Within HSE06, NiMg2Br6 (No. 12) is found to have a maximum absolute local magnetic moment on Ni (atomic-sphere integration) of 1.65 μB.